The 99Ru Mössbauer parameters of tetragonal CoRuScTi (P4mm) was studied in r²SCAN, where its ruthenium isomer shift referenced to metallic ruthenium equals 0.02 mm/s, its quadrupole coupling eQV_zz at the Ru site equals 0.21 mm/s, its V_zz(Ru) equals 2.67 ×10²¹ V/m² and its electric field gradient asymmetry η at the ruthenium nucleus equals 0.00. Within r²SCAN, monoclinic Pt2Y5 (C2/c) is found to have a G of 19.4 GPa, an elastic modulus (E) of 52.8 GPa, a negative ratio of transverse to axial strain of 0.36, a mass per unit volume of 7.25 g/cm³, a bulk modulus B of 63.6 GPa and a universal elastic anisotropy index of 1.4.